Formula & Case & Method & Remark & Activation barrier (from the adsorbed state) [eV] & Transition-state energy (relative to the separated reactants) [eV] & Reverse barrier (from the adsorbed products) [eV] & Overall barrier (largest rise from any state to a later one, desorption included) [eV] \\
\hline
OH-terminated α-cristobalite SiO$_2$(101) with 4.9 OH nm⁻² as single silanols & reaction Y-O-H* + TiCl4 → Y-O-TiCl3* + HCl (next cycle's ligand exchange; following O-H* + YCp3 → O-Y(C5H5)2* + CpH and then O-Y(C5H5)2* + H2O → O-Y(C5H5)(OH)* + CpH and then O-Y(C5H5)(OH)* + H2O → O-Y(OH)2* + CpH; the grafted Y is bonded to three O and one OH of the surface), A$_{cell}$ = 1.63 nm² & r²SCAN+rVV10 & this method missed its lab check on barriers; a surface group had already gained or lost an atom, unlike in the equation; the starting fragment isn't quite the equation's & 0.85 & -1.19 & 0.24 & 1.03 \\